First-principles data

Formula & Symmetry & System & Theory & Remark & Electron affinity [eV] \\
\hline
TiSiO4 (titanium orthosilicate) & #113 & (001) facet, t_film = 11.4 Å & r2SCAN meta-GGA & - & 3.22 \\
Sb2S3 (antimony trisulfide) & #2 & ultrathin sheet, 1L & r2SCAN+D3(BJ) & - & 3.15 \\
O4 Sn3 Zn1 & #38 & ultrathin sheet, 3-layer & r2SCAN meta-GGA & doubtful & 2.66 \\
ordered Hf0.5Zr0.5SeTe & #6 & ultrathin sheet, 2-layer & HSE06+D3(BJ) & doubtful: this k-mesh is coarse for a metal & 4.87 \\